CoSi2 (cobalt disilicide) [Fm-3m, No. 225], random distribution of interstitial carbon, 5.8 per 100 lattice sites, begun on the site that a learned potential chose
functional: PBEsol
remark: the interstitials may not be on their most stable site; many defects may have changed form on relaxing; not fully relaxed
typical spacing from one cobalt atom to the closest other cobalt atom: 3.08 Å
typical distance d(Co–Si) to the closest Si atom: 2.22 Å
typical spacing from one silicon atom to the closest other silicon atom: 2.52 Å